LDA gives MoSeTe (R3m) a lowest optical phonon frequency at Γ (imaginary shown as negative) of 141.0 1/cm.
PET-MAD-S 1.6 (machine-learned potential) predicts that a sheet of ordered Sb2Se0.5Te2.5 (in-plane ε_xx = ε_yy = +1%) has a lowest optical phonon frequency at Γ (imaginary shown as negative) of 34.25 1/cm.
MACE-MPA-0 (machine-learned potential) gives MgCd2S2Se (P3m1) ((11-20)-plane biaxial strain: -1.6%) a lowest optical phonon frequency at Γ (imaginary shown as negative) of 27.97 1/cm.
GGA-PBEsol gives ordered AlP0.5As0.25Sb0.25 (Pmm2) (under an applied pressure of 2 GPa) a lowest optical phonon frequency at Γ (imaginary shown as negative) of 64.45 1/cm.
MACE-MPA-0 (machine-learned potential) predicts that CoAgC2 (Amm2) has a lowest optical phonon frequency at Γ (imaginary shown as negative) of -156.1 1/cm.
optB88-vdW predicts that a sheet of ScSbSeTe2 (in-plane ε_xx = ε_yy = +2.4%) has a lowest optical phonon frequency at Γ (imaginary shown as negative) of 44.09 1/cm.
MEAM (force field) predicts that alpha-Ti (P63/mmc) (+0.5% biaxial strain in the (0001) plane) has a lowest optical phonon frequency at Γ (imaginary shown as negative) of 134.7 1/cm.
GGA-PBEsol predicts that L12 FePt3 (remark: not the ground state) has a lowest optical phonon frequency at Γ (imaginary shown as negative) of 111.8 1/cm.
MEAM (force field) gives MoPt (P-6m2) ((0001)-plane biaxial strain: -1%) a lowest optical phonon frequency at Γ (imaginary shown as negative) of 89.13 1/cm.
BLYP predicts that PdTe2 (P-3m1) has a lowest optical phonon frequency at Γ (imaginary shown as negative) of 72.92 1/cm.
PBE+D3(BJ)+SOC predicts that Se (P3_121) has a lowest optical phonon frequency at Γ (imaginary shown as negative) of 127.3 1/cm.
PET-MAD-S 1.6 (machine-learned potential) predicts that SnSi4C5 (R3m) has a lowest optical phonon frequency at Γ (imaginary shown as negative) of 102.6 1/cm.
GGA-PBEsol predicts that RuPdZnPb (P4mm) ((001)-plane biaxial strain: -1.6%) has a lowest optical phonon frequency at Γ (imaginary shown as negative) of 88.10 1/cm.
GGA-PBEsol predicts that ordered AlP0.25Sb0.5As0.25 (Pmm2) has a lowest optical phonon frequency at Γ (imaginary shown as negative) of 60.00 1/cm.
GGA-PBE predicts that lonsdaleite Ge ((10-10) in-plane biaxial strain of +3.6%, no out-of-plane cell relaxation) has a lowest optical phonon frequency at Γ (imaginary shown as negative) of 55.68 1/cm.
Stillinger-Weber (force field) gives CdHg2Zn3Te6 (Cm) a lowest optical phonon frequency at Γ (imaginary shown as negative) of 36.69 1/cm.
GGA-PBEsol gives LaAlH6 (R-3m) a lowest optical phonon frequency at Γ (imaginary shown as negative) of -236.5 1/cm.
r²SCAN predicts that IrCo2Ni (P4/mmm) (remark: doubtful) has a lowest optical phonon frequency at Γ (imaginary shown as negative) of 115.6 1/cm.
PET-OMAD-S (machine-learned potential) gives Pb3La3TlGa2 (P3) a lowest optical phonon frequency at Γ (imaginary shown as negative) of 14.05 1/cm.
SevenNet-0 (machine-learned potential) predicts that Ge7C (P3m1) (remark: doubtful: it relaxed to a cell whose proportions differ from the given one's by over 8%) has a lowest optical phonon frequency at Γ (imaginary shown as negative) of 38.11 1/cm.
rigid-ion Morse (force field) predicts that GeSi3O8 (Immm) (-1.5% biaxial strain in the (010) plane) has a lowest optical phonon frequency at Γ (imaginary shown as negative) of 226.2 1/cm.
LDA predicts that KTlBr2 (P-3m1) (cell parameters taken from KTlI2) has a lowest optical phonon frequency at Γ (imaginary shown as negative) of 19.60 1/cm.
r²SCAN gives GaZn (P4/mmm) (cell parameters taken from AgZn) a lowest optical phonon frequency at Γ (imaginary shown as negative) of 136.6 1/cm.
GGA-PBE predicts that a sheet of VS2 has a lowest optical phonon frequency at Γ (imaginary shown as negative) of 198.0 1/cm.
PET-MAD-S 1.6 (machine-learned potential) gives Ta2O5 (Cmmm) (under an applied pressure of 7.5 GPa) a lowest optical phonon frequency at Γ (imaginary shown as negative) of -58.51 1/cm.
PET-MAD-S 1.6+D3(BJ) (machine-learned potential) predicts that zinc blende InP (F-43m) (uniaxial ε_[111] = +2%, ε_⊥ = 0) has a lowest optical phonon frequency at Γ (imaginary shown as negative) of 286.5 1/cm.
PET-OMAD-S (machine-learned potential) gives hexagonal CsMgCl3 (P6_3/mmc) ((0001)-plane biaxial strain: -3%) a lowest optical phonon frequency at Γ (imaginary shown as negative) of 33.85 1/cm.
MACE-MPA-0 (machine-learned potential) predicts that CsBa2PI2 (P-6m2) (under +2.25% shear between [0001] and [11-20]) has a lowest optical phonon frequency at Γ (imaginary shown as negative) of 23.80 1/cm.
GGA-PBEsol predicts that a sheet of HfSe2 (in-plane ε_xx = ε_yy = +1.6%) has a lowest optical phonon frequency at Γ (imaginary shown as negative) of 96.22 1/cm.
MACE-MPA-0 (machine-learned potential) gives Th2PdAu3 (P-6m2) a lowest optical phonon frequency at Γ (imaginary shown as negative) of 39.27 1/cm.
vdW-DF-cx gives MgZn2O3 (P3m1) ((0001)-plane biaxial strain: -0.75%) a lowest optical phonon frequency at Γ (imaginary shown as negative) of 86.23 1/cm.
GGA-PBEsol gives ZnN2H4Se (P2_1) a lowest optical phonon frequency at Γ (imaginary shown as negative) of 55.52 1/cm, a one-third of the trace of the high-frequency dielectric tensor of 4.463 and an orientationally averaged refractive index in the long-wavelength limit of 2.113.